First-principles data

Within r2SCAN, Ca2C12HF (space group #187) is found to have a modulus of rigidity of 89 GPa and an elastic modulus of 221 GPa.

Within HSE06+D3, CdGa4Sb4Se (space group #160) is found to have a calculated minimum vertical gap between the valence and conduction bands of 0.95 eV, a density of 5.74 g/cm3 and a formation energy with respect to competing phases of 8 meV/atom.

Within HSE06 with independent particles, at long wavelengths, CoBO3 (space group #167) (wavelength: 193) is found to have a static refractive index (HSE06, independent-particle approximation) of 2.13 and a Δn(ω→0) (IPA on HSE06 bands) of 0.079.

Within r2SCAN, the (10-12) Lu5Ir3 surface (space group #193) is found to have a specific surface energy of 1.16 J/m^2.

2H-CuScO2 (space group P63/mmc) (temperature: 300) was studied in r2SCAN, where its maximum directional lattice thermal conductivity at 300 K from the Boltzmann transport equation with r2SCAN equals 33.40 W/mK, its isotopically pure average lattice thermal conductivity at 300 K (r2SCAN, BTE) equals 25.42 W/mK, its proportion of heat-carrying phonon scattering due to four-phonon interactions in an r2SCAN BTE calculation at 300 K equals 12.2 %, its phonon mean free path at 50% cumulative lattice thermal conductivity at 300 K (BTE, r2SCAN) equals 107.1 nm, its r2SCAN phonon thermal conductivity in the a direction at 300 K from Boltzmann transport theory equals 20.37 W/mK and its lattice thermal conductivity along the b axis at 300 K (BTE, r2SCAN) equals 20.37 W/mK.

Ge5P12Se5 (space group Pm) was studied in r2SCAN+rVV10, where its net magnetic moment μ equals 0.00 μB/atom.

Pr3Os (space group #62) was studied in r2SCAN, where its spin polarization of the current (negative for minority spin) equals 0.00 %, its smallest principal plasma frequency equals 1.74 eV, its max. eigenvalue of the ωp tensor equals 2.24 eV, its resistivity–mean free path product equals 31.7 10⁻¹⁶ Ω m², its resistivity × electron MFP, best axis equals 25.0 10⁻¹⁶ Ω m² and its worst-axis ρλ product equals 37.8 10⁻¹⁶ Ω m².

In4Se3 (space group #58) was studied in Slack's formula on r2SCAN's elastic constants, where its κ_lat at 300 K from Slack's equation equals 0.9 W/mK. In experiments on it, the thermal conductivity is 1 W/(m K) (polycrystal, 298 K, spark plasma sintered, micron-sized grains).

Within BEEF-vdW, BaOs4B4 (space group #86) is found to have a cell volume per atom of 13.5 Å^3/atom.

the (0001) BiTiSe2 surface (space group #166) was studied in r2SCAN+rVV10, where its specific surface energy equals 0.42 J/m^2.

the (111) DyLuIrAu surface (space group #216) was studied in r2SCAN, where its specific surface energy equals 1.24 J/m^2.

Ag2HfO3 (space group #161) (temperature: 900, bands: hse06, carriers: electrons, doping: 19) was studied in strained cells' stresses (r2SCAN), where its AMSET input longitudinal modulus equals 145 GPa.

Within r2SCAN, MnSi3P5 (space group #1) is found to have a high-frequency dielectric constant ε∞ of 16.81, a frequency of the lowest-lying optical mode of 212 cm⁻¹, a highest phonon frequency at Γ with the non-analytical term correction of 527 cm⁻¹, a largest principal refractive index of 4.32 and an average Mn BEC of -7.46 e.

HfZrAlSi (space group #38) was studied in PBEsol, where its B0 equals 135 GPa.

Within r2SCAN, rock salt MgC is found to have a net magnetic moment μ of 0.00 μB/atom.

Pb2V3O9 (space group P-3m1) was studied in r2SCAN, where its density equals 7.23 g/cm3, its formation energy with respect to competing phases equals 179 meV/atom, its crystal binding energy relative to isolated atoms equals 5.34 eV per atom and its density of states at the Fermi energy equals 0.21 per eV per atom.

Within r2SCAN, AlB2-type NbB2 (space group P6/mmm) is found to have an enthalpy of formation of -0.76 eV per atom. In experiments on it, the formation enthalpy is -251.2 kJ/mol (298 K).

Hf2Mn3Co (space group #212) was studied in r2SCAN, where its density equals 10.39 g/cm3, its formation energy with respect to competing phases equals 34 meV/atom, its crystal binding energy relative to isolated atoms equals 4.74 eV per atom and its density of states at the Fermi energy equals 0.37 per eV per atom.

Within r2SCAN+rVV10, SbAsTe3 (space group #12) is found to have a calculated band gap Eg of 0.26 eV.

Within r2SCAN, the (113) LiMgTi2TaC2O3 surface (space group #11) is found to have a specific surface energy of 1.30 J/m^2.

Within HSE06, Li4MoO5 (space group P-1) (remark: with a line 89% as strong at 254 cm⁻¹) is found to have a HSE06 frequency of the strongest IR mode of 615 cm⁻¹.

KNaAl2Sb8 (space group #31) (temperature: 600, bands: hse06, carriers: electrons, doping: 19) was studied in AMSET without the carriers' screening of phonons (r2SCAN's bands fitted to HSE06's, with spin-orbit coupling), where its POP share of the total electron scattering rate at 600 K (pure crystal) equals 79 %, its electron POP scattering rate at 600 K (undoped crystal) equals 54.9 per ps, its electron conductivity σn at 600 K (10¹⁹ electrons/cm³, AMSET) equals 110 S/cm and its n-type Seebeck coefficient S (10¹⁹ cm⁻³, 600 K, AMSET) equals -337 uV/K.

ScZr3Os4 (space group #229) (spin-orbit: if heavy) was studied in the Boltzmann equation for a metal (on r2SCAN's electron-phonon coupling, with PBEsol's spin-orbit correction), where its r2SCAN electron-phonon resistivity at 300 K, SOC-corrected where applicable equals 3.20 uOhm cm, its ρph(300 K) along the best-conducting direction (r2SCAN, SOC-corrected where applicable) equals 3.20 uOhm cm, its resistivity anisotropy ρ_max/ρ_min (r2SCAN, with any spin-orbit correction) equals 1.00, its r2SCAN electron mean free path at 300 K, including any spin-orbit correction equals 56.7 nm, its τ_Drude (300 K, r2SCAN, SOC-corrected where applicable) equals 58.4 fs and its ρ(300 K) for 8 nm × 8 nm wire (r2SCAN, SOC-corrected where applicable) equals 24.2 uOhm cm.

Within r2SCAN+D4, Pt3Te2 (space group R-3m) is found to have a density of 12.71 g/cm3, a formation energy with respect to competing phases of 88 meV/atom and a density of states at the Fermi energy of 0.49 per eV per atom.